First-principles data

formula & space group & functional & remark & ΔH$_{mix}$ relative to SnGe$_3$TeSe$_3$ (Pm) and SnPb$_3$TeSe$_3$ (Pm) [meV/atom] \\
\hline
Sn$_2$Pb$_3$Ge$_3$Te$_2$Se$_6$ & Cm & PET-MAD-S 1.6 (machine-learned potential) & doubtful: it includes the strain energy of another functional's geometry & 27.09 \\